With r2SCAN + T-matrix and Boltzmann transport, we obtain for the point defect Mo(B) in cubic BAs in F-43m (charge +1, 2 unpaired electrons, no free-carrier scattering, 1e20 defects/cm³) (remark: this method missed its lab check on dopants that give free carriers; leaves out scattering by the defect's spin or reorientation) a mean phonon-defect scattering rate from the mass change alone (1.5 THz) of 0.35 ns⁻¹, a mean phonon-defect scattering rate from the mass change alone (2 THz) of 1.4 ns⁻¹, a mean phonon-defect scattering rate from the mass change alone (3 THz) of 15 ns⁻¹, a mean phonon-defect scattering rate from the mass change alone (4 THz) of 94 ns⁻¹, a mean phonon-defect scattering rate from the mass change alone (6 THz) of 32 ns⁻¹ and a mean phonon-defect scattering rate from the mass change alone (8 THz) of 33 ns⁻¹.
With rev-vdW-DF2 on r2SCAN+rVV10 geometries, we obtain for In adatom on freestanding h-BN monolayer with a one-ring, six-atom pore, 6 rim atoms each bonded to one H (remark: not checked against measurements) a barrier to pass through the sheet from where it lands of 1.42 eV.
Calculations on the reaction Mo(CO)6 → Mo(CO)5* + CO on H-covered Si0.5Ge0.5(100)-(2×1) in which both atoms of every dimer carry one H each (1.22 nm² cell, gas at 10 Pa) with transition-state theory on r2SCAN+rVV10 (remark: not checked against measurements; one random arrangement of the alloy) yield a Arrhenius activation energy of desorption of the gaseous product (250 °C) of 0.11 eV, a log10 of the prefactor of desorption of the gaseous product in s⁻¹ (250 °C) of 13.8 and a log10 of the rate constant of desorption of the gaseous product in s⁻¹ (250 °C) of 12.7.
With HSE06 on r2SCAN geometries, we obtain for an H atom (of a hydroxyl; nearest O at 0.993 and 1.71 Å; its O has Ga at 1.97 Å (which has 4 O), In at 2.23 Å (5 O), In at 2.58 Å (6 O)) at interstitial H (charge -1; as a hydroxyl; nearest metals Ga at 2.3 Å, Ga at 2.5 Å, In at 2.7 Å, In at 2.9 Å and Ga at 2.9 Å) in InGaZnO4 (amorphous, quench rate = 3 K/ps) (remark: such values missed their lab check, which had only other elements; a learned potential made the glass; it may ionize in a larger cell; metals trap two of the electrons, and in HSE06 such forms are almost never as stable as charge +1; includes a lasting rearrangement of the glass) a quadrupole coupling C_Q of ²H of 0.216 MHz and a field-gradient asymmetry η of 0.08.
With binary-encounter-Bethe (BEB) theory on Hartree-Fock orbitals with an ωB97M-V threshold, we obtain for gaseous CoHCl (name: chlorohydridocobalt) (remark: not checked against measurements; Hartree-Fock's electronic state may differ from DFT's) an electron-impact ionization rate coefficient (Maxwellian electrons, kT = 2 eV) of 1.5e-16 m³/s, an electron-impact ionization rate coefficient (Maxwellian electrons, kT = 3 eV) of 1.4e-15 m³/s, an electron-impact ionization rate coefficient (Maxwellian electrons, kT = 5 eV) of 9.6e-15 m³/s and an electron-impact ionization rate coefficient (Maxwellian electrons, kT = 10 eV) of 4.9e-14 m³/s.
Calculations on gaseous WCl5(PMe3) (name: pentachloro(trimethylphosphine)tungsten) with PBE0-D3(BJ)//ωB97X-D3(BJ) (remark: not checked against measurements) yield a vertical ionization energy of 7.84 eV, an adiabatic ionization energy of 7.66 eV, a vertical electron affinity of 2.74 eV, an adiabatic electron affinity of 3.03 eV and an anion vertical detachment energy of 3.29 eV.
With rev-vdW-DF2, we obtain for the surface reaction SiHCl3_ad → SiCl3_ad + H_ad on Si-terminated MoSi2(112) (tetragonal phase) in the presence of 12.1 coadsorbed O per nm² (1.24 nm² cell) (remark: this method missed its lab check on clean surfaces' barriers; the surface itself rearranges; the layer rearranges into a lower form than its reference; the layer has a lower arrangement that the search missed; may include a further rebuilding of the surface; only an estimate, as no saddle converged) a reverse activation barrier from the separately adsorbed products of 1.29 eV.
Calculations on regular Si–O bond near the interface between amorphous SiO2 and amorphous La2O3 on top of it (2.7 Å into the amorphous SiO2 from interface 1, total charge 0, reaction: Si-O + a free H atom → Si• + H-O) with HSE (remark: one path at one site in one model; an end point may not be fully relaxed; may include a change elsewhere in the stack; more than one step, with one saddle converged; the path dips below its end; not checked against measurements) yield a reverse barrier of 0.35 eV.
Calculations on interstitial Cl in rhombohedral Bi2Te3 in R-3m (in the growth that favours it most, with chemical potentials relative to the elements of -1.47 eV for Cl) with r2SCAN+rVV10 with HSE06 band edges (remark: a lower state may be missing; not converged with the cell's size; not checked against measurements) yield a formation energy with Fermi level at valence band top (charge +1) of 1.56 eV, a formation energy with Fermi level at valence band top (charge 0) of 2.28 eV, a formation energy with Fermi level at valence band top (charge -1) of 2.32 eV and a formation energy with Fermi level in mid gap of 1.90 eV.
With LAK on r2SCAN geometries, we obtain for an O atom (bonded to 1 In and 3 Zn at 1.92 to 2.28 Å) in amorphous In-Ga-Zn oxide (In:Ga:Zn = 1:1:2) (defect-free, quenched sample 2) (remark: such values missed their lab check; a learned potential made the glass) a quadrupole coupling C_Q of ¹⁷O of -1.62 MHz.
With TASK on r2SCAN geometries, we obtain for Si3Ge (P-4m2) with Sb on 6.25% of the Ge sites (7.5×10²⁰ cm⁻³) (ordered alloy, periodic array of neutral dopants, at the undoped r2SCAN lattice, no spin-orbit coupling) (remark: not checked against measurements) a Fermi level above the conduction band edge (undoped host with as many electrons in rigid bands) of 0.456 eV and a density of states at the Fermi level (undoped host with as many electrons in rigid bands) of 4e+21 per eV per cm³.
With ωB97M-V//ωB97X-D3(BJ), we obtain for the product complex of the gas-phase silylation MoCp(CO)2(NO) + SiH4 → Mo(SiH3)(CO)2(NO) + CpH (singlet) (remark: not checked against measurements) an enthalpy at 298 K relative to the separated reactants of 116.7 kJ/mol.
Calculations on an O atom (bonded to 1 Ga at 1.86 Å and 2 Zn at 1.87 to 1.90 Å; 1.2 Å into the amorphous InGaZnO4 from the interface) in a stack of a-HfO2 on a-InGaZnO4 with HSE06 ΔSCF (remark: atoms' shifts narrowly missed their lab check; one small model of the interface) yield a core-level O 1s binding-energy shift (relative to the mean line inside the amorphous InGaZnO4) of -0.73 eV.
With DD-r2SCAN, we obtain for In(Hf)–V(O) in baddeleyite-type HfO2 (on the O site with 3 Hf neighbours at a mean 2.08 Å, net spin 1 μB at charge 0 and 0 μB at charge -1) (remark: one charge is never the lowest (negative U)) a mass-weighted displacement ΔQ between the charge states (0/-1) of 6.94 amu^½ Å and a largest displacement of an atom between the charge states (0/-1) of 0.62 Å.
With r2SCAN ΔSCF on r2SCAN+rVV10 geometries, we obtain for a C atom (bonded to H and 2 C, and to Ti of the surface; one of 4 alike) of intact adsorbed CoCp2 on bare C54-TiSi2(001) (coverage 0.64 per nm²) (remark: not checked against measurements; the thin slab distorts; the surface is metastable, as it has a lower form; partly dissociated, with a bond stretched by over 18%) a core-level C 1s binding-energy shift (relative to C bonded to 4 H in gaseous CH4, after adding the adsorbate-free surface's work function) of -2.71 eV, an initial-state part of the C 1s shift (relative to C bonded to 4 H in gaseous CH4, after adding the adsorbate-free surface's work function) of 1.29 eV and a final-state (screening) part of the C 1s shift (relative to C bonded to 4 H in gaseous CH4, after adding the adsorbate-free surface's work function) of -4.00 eV.
With transition-state theory on RPBE//r2SCAN+rVV10, we obtain for the reaction O-H* + O-SiH2Cl* → (O)2SiH2* + HCl (later ligand exchange; following O-H* + SiH2Cl2 → O-SiH2Cl* + HCl; the grafted Si is bonded to one O of the surface) on Si(100)-(2×1) with 0.5 ML OH and 0.5 ML H, one of each per dimer, every OH on the same side of the dimer row (1.18 nm² cell) (remark: r2SCAN+rVV10 missed its lab check on barriers) a log10 of the rate constant of crossing the barrier in s⁻¹ (100 °C) of -6.3, a log10 of the rate constant of crossing the barrier in s⁻¹ (200 °C) of -2.6, a log10 of the rate constant of crossing the barrier in s⁻¹ (300 °C) of -0.2 and a log10 of the rate constant of crossing the barrier in s⁻¹ (400 °C) of 1.5.
With B3LYP-D4/C-PCM, we obtain for the fourth transition state in the aqueous cleavage of the Si-N bond of SiH(NH2)2-NHSiH3 (a cluster model of hydrogen-rich nitride or polysilazane) by acid hydrolysis with H3O⁺ (3 further explicit waters, etchant at 1 mol/L, associative path; at this point: Si-O forms) a Si-N distance (bond to the leaving group) of 1.769 Å, a magnitude of the imaginary frequency of 101 cm-1, a Si-O distance (forming bond) of 2.538 Å and an angle between the forming bond and the bond to the leaving group of 78 degrees.
With r2SCAN-D4/SMD//B3LYP-D4 with no outer waters, we obtain for the aqueous conversion of [In(H2PO4)2(H2O)4]⁺ (octahedral, singlet, ligand bound by 2 phosphoryl O, protonated at phosphoryl O ×4) to [In(H2PO4)2(H2O)3]⁺ (octahedral, singlet, ligand bound by 3 phosphoryl O, protonated at phosphoryl O ×4) (balanced by liquid water; ligand, in any protonation state: phosphate) (remark: not checked against measurements) a standard Gibbs energy change at 25 °C of 17.5 kJ/mol.
With harmonic transition-state theory on RPBE//rev-vdW-DF2, we obtain for the surface step N2H4* + O* → NH2NH* + OH* on the (111) face of molybdenum a log10 of the forward rate constant in s⁻¹ (200 °C, per site at unit coverages) of 13.0, a log10 of the forward rate constant in s⁻¹ (300 °C, per site at unit coverages) of 13.1, a log10 of the forward rate constant in s⁻¹ (400 °C, per site at unit coverages) of 13.1 and a log10 of the backward rate constant in s⁻¹ (300 °C, per site at unit coverages) of 6.8.
With scalar-relativistic r2SCAN, we obtain for an isolated pair of neutral As atoms (lowest electronic state found, the interaction energy over the bare nuclei's repulsion) (remark: not checked against measurements) a screening function (1.2 Å apart) of 0.00353, a screening function (1.3 Å apart) of 0.00235, a screening function (1.4 Å apart) of 0.00148, a screening function (1.5 Å apart) of 0.000821, a screening function (1.6 Å apart) of 0.000342 and a screening function (1.8 Å apart) of -0.000234.
Calculations on an O atom (bonded to 4 In; 3.02 Å from the defect) at an O vacancy holding one H (charge +1; as H on metal; the missing O was bonded to 3 In; nearest metals In at 2.1 Å, In at 2.3 Å, In at 3.1 Å, In at 3.7 Å and In at 3.9 Å) in In2O3 (amorphous) with r²SCAN (remark: not checked against measurements; a learned potential made the glass; includes a lasting rearrangement of the glass; without the cell's charged background, about 0.2 eV higher per unit of positive charge; with the core hole its sign may differ) yield an initial-state O 1s binding-energy shift (relative to its element's mean in the defect-free film) of 0.32 eV and an initial-state O 1s binding-energy shift (relative to the same atom without the defect) of 0.27 eV.
Calculations on iodoethane adsorbed on clean copper (111) surface (0.88 nm² cell) with r2SCAN+rVV10 yield a change in the cell's dipole moment on adsorption (positive if its positive end points outward) of 0.58 e Å, a change in work function on adsorption of -1.17 eV, a zero-point correction to the adsorption energy of -0.01 eV and a harmonic entropy of adsorption (250 °C, 1 bar) of -152 J/(mol K).
With optB88-vdW//r2SCAN+rVV10, we obtain for the reaction MoOF4 → MoOF3* + F* on clean tungsten (110) surface (1.13 nm² cell) (remark: r2SCAN+rVV10 missed its lab check on barriers; a lower path may exist; other bonds change too) a transition-state energy (relative to the separated reactants) of -3.55 eV.
Calculations on wurtzite AlN with Sc on 33.3% of the cation sites ((0001) film at +2% biaxial strain, one quasi-random Al32Sc16N48 cell, lowest unconstrained path found for polarization reversal in 48 formula units) with DFT-LDA (remark: not checked against measurements) yield a switching barrier of 48.2 meV per formula unit.